{"compound": "IrCo3Al4", "space_group": "P4/mmm", "method": "PET-OMat-S (machine-learned potential)", "G_VRH [GPa]": 107.1, "modulus of elasticity (Hill average) [GPa]": 269.6, "elastic tensor component C11 [GPa]": 285.7, "elastic tensor component C12 [GPa]": 142.7, "elastic tensor component C13 [GPa]": 128.9, "elastic tensor component C33 [GPa]": 303.2}
{"compound": "niobium germanium carbide MAX phase", "space_group": "P6_3/mmc", "method": "PBEsol", "basal-plane ρe-ph at room temperature [micro-ohm cm]": 19.49, "phonon-limited electrical resistivity ρc at room temperature [micro-ohm cm]": 17.76, "EPC constant λ": 0.435, "300 K electron mean free path [nm]": 7.351}
{"compound": "Mg2AgGaS4", "space_group": "I-42m", "method": "PET-MAD-S 1.6 (machine-learned potential)", "average volume per atom [A^3/atom]": 22}
{"compound": "MgCdHg3O5", "space_group": "P1", "method": "PBEsol", "remark": "doubtful: two programs disagree under PBEsol", "harmonic average of the effective mass of holes over crystal directions [m_e]": 2.091}